First-principles data

At the r2SCAN level, a Zn substitutional on Ta in B-Ta₂O₅ (1-in-12 replacement) shows a maximum local spin moment of 0.989 Bohr magnetons.